Calculated properties

| formula | symmetry | method | result |
|---|---|---|---|
| Bi4Sc5Te | I4/m, no. 87 | r²SCAN+rVV10 | interband ε2 at 3 eV 15; interband ε2 at 5 eV 8.0 |
| NiSrZn2 | Cmcm, no. 63 | DFT-r2SCAN | interband ε2 at 0.5 eV 65; interband ε2 at 0.75 eV 33; interband ε2 at 1 eV 32; interband ε2 at 1.25 eV 20; interband ε2 at 1.5 eV 16; interband ε2 at 2 eV 12 |
| Ag9Ga2Zn | P4/mmm, no. 123 | DFT-r2SCAN | interband ε2 at 3 eV 2.9; interband ε2 at 5 eV 4.0 |
| YPt3P | P4mm | DFT-r2SCAN | interband ε2 at 3 eV 12; interband ε2 at 5 eV 7.2 |
| BMoNi | P2_1/m, no. 11 | DFT-r2SCAN | interband ε2 at 3 eV 20; interband ε2 at 5 eV 13 |
| HfZr2Ru5B2 | P4/mbm | DFT-r2SCAN | interband ε2 at 0.5 eV 38; interband ε2 at 0.75 eV 39; interband ε2 at 1 eV 23; interband ε2 at 1.25 eV 19; interband ε2 at 1.5 eV 16; interband ε2 at 2 eV 19 |
| BaGeIn2Pt | I4mm, no. 107 | DFT-r2SCAN | interband ε2 at 3 eV 10; interband ε2 at 5 eV 6.5 |
| mercurous hydride | Fddd, no. 70 | r²SCAN+rVV10 | interband ε2 at 3 eV 9.4; interband ε2 at 5 eV 5.1 |
| hollandite-type Cr4O8Rb | - | r²SCAN+U | interband ε2 at 3 eV 0.61; interband ε2 at 5 eV 6.9 |
| Co4GaS8 | F-43m, no. 216 | DFT-r2SCAN | interband ε2 at 3 eV 7.6; interband ε2 at 5 eV 6.6 |
| CaCd2Pb2Sr | P3m1, no. 156 | DFT-r2SCAN | interband ε2 at 0.5 eV 4.7; interband ε2 at 0.75 eV 9.0; interband ε2 at 1 eV 14; interband ε2 at 1.25 eV 20; interband ε2 at 1.5 eV 23; interband ε2 at 2 eV 51 |
| Rh7Al3 | C2/m | DFT-r2SCAN | interband ε2 at 3 eV 14; interband ε2 at 5 eV 5.2 |